DFT results

Rh2O3(II)-type In2O3 (temperature: 300, grain: 20, mass of: In, mass: 69.7) was studied in Boltzmann equation in r²SCAN, with In's mass set to 69.7, where its κ_l,avg (T = 300 K, grain size 20 nm, BTE/r2SCAN, mass of one species altered) equals 4.52 W/mK.
Within anisotropic Eliashberg theory in PBEsol, B20 TcSi is found to have a T_c (aniso. Eliashberg) of 1.5 K.
SiTeS (P21/c) was studied in r²SCAN+D4, where its shear modulus G equals 6 GPa and its Young's modulus equals 16 GPa.
Within r²SCAN+rVV10, Li2Tl2GeTe4(010) (Fmm2) is found to have a valence band maximum below the vacuum level of 4.78 eV.